DFT results

## Pd3AuO6 [Cmmm]
r2SCAN results
absorptive part ε2 of the interband dielectric function averaged from 800 to 2500 nm: 15